First-principles data

crystal  symmetry  theory  density of states within about 0.2 eV of the Fermi level [states/eV per atom]
Al$_2$AgCu$_5$  P4/mmm, no. 123  r2SCAN+SOC  0.288